Calculated properties

r²SCAN predicts that the (10-10) surface of β-MoSi2 [P6222] (ending in 2 Si over Si, from the bulk band edges) has an EA of 4.23 eV.
r²SCAN predicts that the (001) surface of PdSO4 [C2/c] (ending in half a plane of Pd over O, from the bulk band edges) has an EA of 5.91 eV.
HSE predicts that the (111) face of FeSi-type OsSi [P2_13] (outermost layer Si, subsurface 3 Os, from the bulk band edges) has an EA of 4.30 eV.
r2SCAN+rVV10 gives the (001) surface of Cs2Mn3Te4 [Ibam] (ending in half a plane of Cs over 2 Te, from the bulk band edges) an EA of 0.49 eV.
r2SCAN+rVV10 predicts that the (011) surface of C12H8Ca2O6 [P21/c] (ending in HO over H, CH, C (out of CH), C (out of CHO) and H2O, from the bulk band edges) has an EA of 3.31 eV.
r2SCAN+rVV10 gives the (110) face of Ca4Sb2S [I-42d] (outermost layer Ca (out of CaSb), subsurface Ca, Sb (out of CaSb) and S, from the bulk band edges) an EA of 1.07 eV.
HSE predicts that the (10-1) face of Ir3Si5 [P2_1/c] (outermost layer 4 Si, subsurface Ir, from the bulk band edges) has an EA of 3.69 eV.
r2SCAN+rVV10 gives the (0001) face of Bi2GeS4 [R-3m] (outermost layer S, subsurface Bi, from the bulk band edges) an EA of 5.13 eV.